{"compound": "Au₃NbTe₄", "space_group": "P4̄3m, No. 215", "method": "mBJ", "remark": "doubtful", "mean electron effective mass [electron masses]": 1.16}
{"compound": "CsKLiSb", "space_group": "R3m, No. 160", "method": "r²SCAN", "mean electron effective mass [electron masses]": 0.19}
{"compound": "SrCaSi", "space_group": "P42/mmc", "method": "r²SCAN", "remark": "doubtful", "mean electron effective mass [electron masses]": 0.49}
{"compound": "Sc₄SSe₃Te₂", "space_group": "R3m, No. 160", "method": "vdW-DF", "mean electron effective mass [electron masses]": 0.73}
{"compound": "Sc₂S₂Te", "space_group": "Immm, No. 71", "method": "PBEsol", "mean electron effective mass [electron masses]": 0.49}
{"compound": "RbKNaSb", "space_group": "P63mc", "method": "PBEsol", "mean electron effective mass [electron masses]": 0.11}
{"compound": "KMg₄Sb₃", "space_group": "P4/mmm, No. 123", "method": "LDA", "mean electron effective mass [electron masses]": 0.36}
{"compound": "TaPtIn", "space_group": "F4̄3m, No. 216", "method": "HLE17", "mean electron effective mass [electron masses]": 0.09}